Simulation summary

Hf5ZrN5 (space group C2/m), neutral N vacancy (site 1 of 3), 33-atom cell
functional: r2SCAN meta-GGA
density of states within about 0.4 eV of the Fermi level: 0.368 states/eV per atom

Sc6SeS5 (space group C2/m), P_S defect (site 2 of 3), 1 in 20
functional: HSE06 hybrid DFT
substitution energy: 0.36 eV

scheelite-type ScVO4 (space group I41/a), Zn substituting for Sc, 1 in 10
functional: GGA-PBEsol
remark: doubtful
net spin moment of the cell: 0.448 μB
largest spin moment on one atom: 0.016 μB

V6GeSb (space group Pm-3), P_Sb defect, 1 in 4
functional: r2SCAN meta-GGA
density of states within about 0.4 eV of the Fermi level: 0.999 states/eV per atom

SrTiF6 (space group R-3m), (11-20) surface, 14.3 Å film
functional: r2SCAN meta-GGA
electron affinity: 4.76 eV

In5Al2N3As4 (space group R3m)
functional: HSE06 hybrid DFT
energy of formation: -0.06 eV per atom

Zr2Ru3PdSi3 (space group Amm2)
functional: PET-OMAD-S (machine-learned potential)
bulk modulus: 199 GPa

HfCo2Al5 (space group I4/mmm)
functional: DFT-LDA
density of states within about 0.4 eV of the Fermi level: 0.456 states/eV per atom

YSc2Pd3 (space group P4/mmm)
functional: optB88-vdW
remark: doubtful: it includes the strain energy of another functional's geometry
energy of formation: -0.96 eV per atom

KLiS (space group P4/nmm), (1 0 0) surface, 12.8 Å film
functional: TM
remark: doubtful: it includes the strain energy of another functional's geometry
surface energy: 0.52 J/m²

Zr4S7Se (space group P3m1), Ta substituting for Zr (site 2 of 4), 1 in 12
functional: HSE06+D3(BJ)
remark: doubtful
theoretical widest gap near the Fermi level: 0.779 eV
net spin moment of the cell: 0.500 μB
largest spin moment on one atom: 0.147 μB

VMo2TaS8 (space group Pmm2), neutral S vacancy (next to 2 Mo and 1 V), 24-atom cell
functional: BEEF-vdW
density of states within about 0.4 eV of the Fermi level: 0.479 states/eV per atom

Sr2Cu2CoO2S2 (space group I4/mmm), Ni substituting for Cu, 1 in 8
functional: DFT-LDA
density of states within about 0.4 eV of the Fermi level: 0.525 states/eV per atom
spin polarisation near the Fermi level: -63.91 %
net spin moment of the cell: 8.835 μB
largest spin moment on one atom: 1.677 μB

Hf3Si (space group Pm-3m), (1 1 1) surface, 12.2 Å film
functional: DFT-LDA
remark: doubtful: it includes the strain energy of another functional's geometry
surface energy: 1.85 J/m²

BaRuSbO6 (space group P312), neutral H interstitial, 27-atom cell
functional: B3PW91
net spin moment of the cell: 8 μB
largest spin moment on one atom: 2.079 μB

D022 NbAl3, As_Nb defect, 1 in 9
functional: HSE06 hybrid DFT
substitution energy: 3.72 eV